DFT results

In2AlP2Sb [No. 164], neutral point defect V_{In}, 24-atom cell, chemical potentials of the pure elements
functional: r2SCAN
defect formation energy: 0.60 eV

InGaAlSb3 [No. 156], neutral point defect F_{i}, 24-atom cell, chemical potentials of the pure elements
functional: PBE
defect formation energy: -2.48 eV